Computed values

1. nitrided 4H-SiC/SiO2 stack with (0001) and (000-1) interfaces, Si atom (bonded to 4 O at 1.56 to 1.83 Å; 2.9 Å from the defect's centre; 3.4 Å into the amorphous SiO2 from the interface at the C face (000-1) of 4H-SiC) at an O vacancy (charge +2; 4.3 Å into the amorphous SiO2 from the interface at the C face (000-1) of 4H-SiC) in a stack: HSE06 ΔSCF (remark: atoms' shifts narrowly missed their lab check; one small model of the interface; atoms move off their sites; the frozen core made Si's shifts 12% too large in test molecules; includes this model's interface dipole) Si 2p XPS chemical shift from the mean binding energy in the defect-free 4H-SiC interior 4.89 eV
2. SiO2 film on the Si(001) substrate, Si atom (bonded to 1 F at 1.61 Å and 3 Si at 2.34 to 2.42 Å; bonded to the added F; 0.7 Å into the Si from the interface) at a Si dangling bond (backed by three Si, a model of the Pb1 centre) with added F (charge 0; at the interface) in a stack: HSE06 ΔSCF (remark: atoms' shifts narrowly missed their lab check; one small model of the interface; the frozen core made Si's shifts 12% too large in test molecules) Si 2p BE shift vs. the same atom without the defect 1.03 eV